Simulation summary

Crystal & Space group & System & Theory & Remark & Surface energy per unit area [J/m2] \\
\hline
PbK6Se4 & P6_3mc, no. 186 & (10-10) surface plane & r²SCAN+rVV10 & - & 0.26 \\
In4GeSb2Te & I-42m, no. 121 & (101) surface plane & r²SCAN+rVV10 & - & 0.62 \\
ZnSiP2 & P-4m2, no. 115 & (001) surface plane & DFT (r2SCAN) & may be polar & 2.01 \\
ZrRh2Si & Cmcm, no. 63 & (112) surface plane & DFT (r2SCAN) & - & 1.97 \\
VZn & P4/mmm & (101) surface & DFT (r2SCAN) & - & 2.05 \\
Y4Ni2GaGe4 & C2/m & (201) surface, no spin & DFT (r2SCAN) & - & 1.21 \\
Sn2AlNb5 & I4/mcm, no. 140 & (211) surface plane & DFT (r2SCAN) & - & 2.06 \\
RhScGe & P-62m, no. 189 & (10-11) surface plane & DFT (r2SCAN) & - & 1.81 \\